Computed values

LaIrSbO6 in P312 (biaxially strained by -1.5% in the (0001) plane) was studied in DFT-PBEsol, where its optical reflectivity at a wavelength of 589 nm equals 18.62 %, its RI at 589 nm equals 2.508, its optical constant k at λ = 589 nm equals 0.145, its RI at 193 nm equals 2.419 and its optical constant k at λ = 193 nm equals 1.503. C5H5Cl3Zr in P21/m (at a pressure of 1.5 GPa) was studied in rVV10, where its theoretical bandgap energy equals 3.07 eV. Within DFT-HSE06, ordered AlP0.5As0.5 in R3m is found to have a shortest center-to-vertex distance in the Al coordination polyhedron of 2.370 angstrom and a largest Al–ligand distance in the first coordination shell of 2.454 angstrom. PtNiPb2O6 in R3 was studied in DFT-r2SCAN, where its net magnetization equals 0.20 μB per atom. Within r2SCAN+D3(BJ), TiPtTe4 in P2/m (at a pressure of 1.5 GPa) is found to have a volume of 25.9 Å3/atom. Sb4MnSe8 in R-3m was studied in PET-OMat-S (machine-learned potential) (remark: without LO-TO splitting), where its highest Γ-point phonon frequency equals 209 cm⁻¹. VAl8 in I4/mmm was studied in DFT-r2SCAN (remark: doubtful), where its volume equals 15.6 Å3/atom. N (nitrogen) in C2221 (at a pressure of 1 GPa) was studied in MS1, where its optical transition energy (median) equals 12.22 eV. As measured, Sc3In (P63/mmc) has a Debye temperature of 343 K (from elastic constants, sound velocity). Within DFT-HSE06, cubic Sc3In is found to have a C44 of 38.71 GPa, a ν_H of 0.317, a polycrystalline longitudinal elastic wave velocity v_l of 4.810 km s⁻¹, a v_t (polycrystal) of 2.488 km s⁻¹ and a Θ_D (elastic) of 289.8 K. In3AlO in Pm-3m was studied in DFT-HSE06, where its density of states within about 0.2 eV of the Fermi energy equals 0.469 states/eV per atom. Within WC, Lu2IrCo in P4/mmm (at the lattice parameters of Sc2IrCo) is found to have a theoretical bandgap energy of 0.00 eV. Cd2Zn3S2Te3 in R3m (+2% biaxial strain in the (0001) plane) was studied in Stillinger-Weber (force field), where its E_strained − E_unstrained equals 7.294 meV per atom and its direction-averaged in-plane stress σ_ip (positive for tension) equals 2.080 GPa.